Computed values

formula; symmetry; case; theory; remark; result; observed
MgPb2; P-6m2; (11-20)-oriented surface, 6.9 Å film; PBEsol; -; theoretical E_gap 0.00 eV; -
rock-salt ScSe; Fm-3m; (001) surface, 13.5 Å film; PBEsol; -; DOS near EF (about ±0.2 eV) 0.585 states/eV per atom; -
RbF; Fm-3m; (001) surface, 5.5 Å film; PBE; -; electron affinity (EA) 0.78 eV; -
ordered Sn0.5Ge0.5S0.5Se1.5; -; 2D slab; PBEsol+D3; doubtful: it includes the strain energy of another functional's geometry; ΔE_mix vs. isostructural 2D Sn2SSe3 and 2D Ge2SSe3 13.18 meV per atom; -
Ru2WN3; P3m1; neutral V_Ru (site 1 of 4), 48-atom cell, from the pure elements; PBEsol; -; E_form 1.43 eV; -
LiPS3; C2/m; -; PBE0@PBE; -; theoretical minimum direct band gap 3.912 eV; -
LiNiAl2; Fm-3m; (110)-oriented surface, 8.3 Å film; PBE; -; "nearest-neighbor distance averaged over all atoms 2.524 Å; film thickness measured between the outermost atomic centers 8.477 Å; smallest interatomic separation 2.398 Å"; -
MgCu; P4mm; neutral V_Cu (14-fold site), 24-atom cell, Cu-rich; r²SCAN; doubtful: it includes the strain energy of another functional's geometry; E_form 0.86 eV; -
hcp Cu; P63/mmc; (0001) surface, 14.9 Å film; PBE+D3(BJ); -; workfunction 4.90 eV; Cu (Fm-3m): work function = 4.6 eV (typical value)
Ga5AlSb6; P3m1; neutral Al_i, 36-atom cell; PBEsol; doubtful; "net magnetic moment of the simulation cell (spin only) 0.002 μB; maximum atom-resolved spin moment 0.000 μB"; -
ordered In0.5Ga0.5As0.5Sb0.5; P3m1; (11-20)-oriented surface, 8.6 Å film; PBEsol; -; E_surf 0.31 J m-2; -
WMo2; Fmmm; (010)-oriented surface, 11.1 Å film; PBEsol; -; DOS near EF (about ±0.2 eV) 0.763 states/eV per atom; -